Simulation summary

Rb2NbO3F in I4mm
functional: HSE06
formation energy: -2.65 eV atom⁻¹

HfTiVS6 in P3m1
functional: vdW-DF-C09
remark: doubtful: it includes the strain energy of another functional's geometry
formation energy: -1.58 eV atom⁻¹

FePt2Ag in P4/mmm
functional: SevenNet-0 (machine-learned potential)
formation energy: -0.06 eV atom⁻¹

Nb4Co3Ni3Al2 in Pm
functional: HSE06
formation energy: -0.12 eV atom⁻¹

Ta4CdC3 in P6_3/mmc
functional: PBEsol
formation energy: -0.56 eV atom⁻¹

MgAg5Al4 in P4/mmm
functional: SevenNet-0 (machine-learned potential)
formation energy: -0.08 eV atom⁻¹

Ti6C5N in C2/m
functional: AM05
remark: doubtful: it includes the strain energy of another functional's geometry
formation energy: -1.15 eV atom⁻¹

ordered Cs0.75Na0.25Te in Immm
functional: PET-OMAD-S (machine-learned potential)
formation energy: -0.79 eV atom⁻¹

VZnGa2 in I-4m2
functional: LDA
formation energy: -0.17 eV atom⁻¹

BaScGa2O6 in R-3
functional: SCAN
remark: doubtful: it includes the strain energy of another functional's geometry
formation energy: -2.50 eV atom⁻¹

Mn5Ga2Si in I4/mmm
functional: PET-OMat-S (machine-learned potential)
formation energy: -0.21 eV atom⁻¹

Sc4SSe3Te2 in R3m
functional: vdW-DF-cx
remark: doubtful: it includes the strain energy of another functional's geometry
formation energy: -1.65 eV atom⁻¹

Ca2CoAu3 in C2/m
functional: PET-OMat-S (machine-learned potential)
formation energy: -0.42 eV atom⁻¹

Cr3Mg4Al4 in Cm
functional: r²SCAN
formation energy: 0.05 eV atom⁻¹

Cs2TaBr6 in Fm-3m
functional: SevenNet-l3i5 (machine-learned potential)
formation energy: -1.46 eV atom⁻¹

Ca2Ge in Fm-3m
functional: MACE-MPA-0 (machine-learned potential)
formation energy: -0.61 eV atom⁻¹